First-principles data

HfRu2NiSi4 (Pm) by r2SCAN meta-GGA (remark: doubtful: it includes the strain energy of another functional's geometry) => enthalpy of formation -0.45 eV per atom